Simulation summary

DFT (r2SCAN) run on Co2Fe [P-3m1, No. 164] finished: net moment = 2.2 μB per atom
r2SCAN+U run on ZnMn2O4 [I41/amd] finished: net moment = 0.0 μB per atom
DFT (r2SCAN) run on DyO4Pa [P4/mmm, No. 123] (remark: 4f moments left out) finished: net moment = 0.0 μB per atom
r2SCAN+rVV10 run on CuRhS4Sn [P4_122, No. 91] finished: net moment = 0.0 μB per atom
DFT-PBEsol run on B6Ni12Sc [Cmc2_1, No. 36] finished: net moment = 0.0 μB per atom
DFT (r2SCAN) run on AuSbO3 [C2/m] finished: net moment = 0.0 μB per atom
optB86b-vdW run on IIn [Cmcm, No. 63] finished: net moment = 0.0 μB per atom
DFT (r2SCAN) run on As6Ga2Sr5 [Pbam, No. 55] finished: net moment = 0.0 μB per atom
r2SCAN+rVV10 run on Ag3F7In [Cm, No. 8] (remark: the magnetic order is undecided) finished: net moment = 0.1 μB per atom
hybrid DFT (HSE06) run on BaSiF6 [R-3m] finished: net moment = 0.0 μB per atom
r2SCAN+rVV10 run on As4Mo3Ti [Pm, No. 6] finished: net moment = 0.0 μB per atom
hybrid DFT (HSE06) run on AlCa8Mn8O32Si7 [P1, No. 1] (remark: the magnetic order is undecided) finished: net moment = 0.2 μB per atom
DFT (r2SCAN) run on Nd2Ni12P7 [P-6, No. 174] (remark: 4f moments left out) finished: net moment = 0.0 μB per atom
DFT (r2SCAN) run on AsCaCoH [P4/nmm, No. 129] finished: net moment = 0.0 μB per atom
r2SCANh run on Al2FeO4 [I4_1/amd, No. 141] finished: net moment = 0.0 μB per atom
DFT (r2SCAN) run on CuNaSe3Zr [Cmcm, No. 63] finished: net moment = 0.0 μB per atom
DFT-PBEsol run on LaPd6Sn4 [P-6m2, No. 187] finished: net moment = 0.0 μB per atom
HSE06+D3 run on Cu3Se2TaTe2 [Cmm2, No. 35] finished: net moment = 0.0 μB per atom
r2SCAN+rVV10 run on SrPd2In [Pna21] finished: net moment = 0.0 μB per atom
DFT (r2SCAN) run on Ni2Ge [Pnma] finished: net moment = 0.0 μB per atom
r2SCAN+rVV10 run on Br4ClNb [P-1, No. 2] finished: net moment = 0.0 μB per atom
DFT (r2SCAN) run on Hf4In5Mn2 [Pbam, No. 55] finished: net moment = 0.3 μB per atom
r2SCANh run on IrO32V8Y7 [I-4, No. 82] (remark: the magnetic order is undecided) finished: net moment = 0.1 μB per atom
DFT (r2SCAN) run on beta1-PdZn finished: net moment = 0.0 μB per atom